DFT results

AgCl6FeRb2 in R3m
functional: r2SCAN+U+rVV10
remark: the magnetic order is undecided
net magnetization: 0.1 Bohr magnetons per atom